vanadium rhenium hydride (V5ReH3) (space group No. 8) was studied in DFT (r2SCAN), where its density equals 8.40 g/cm³, its energy above competing phases equals 79 meV/atom, its cohesive energy equals 4.45 eV/atom and its states at Fermi level equals 0.23 per eV per atom.

Within DFT (r2SCAN), Tl2Sb2O(PO4)2 (space group No. 2) is found to have a density of 5.25 g/cm³, an energy above competing phases of 26 meV/atom and a cohesive energy of 4.58 eV/atom.

Within r2SCAN+rVV10, Nb3TeIBr3Cl3 (space group No. 164) is found to have a density of 4.97 g/cm³, an energy above competing phases of -6 meV/atom and a cohesive energy of 4.20 eV/atom.

CsFe2GeAs (space group No. 107) was studied in DFT (r2SCAN), where its density equals 5.27 g/cm³, its energy above competing phases equals 174 meV/atom, its cohesive energy equals 3.49 eV/atom and its states at Fermi level equals 0.35 per eV per atom.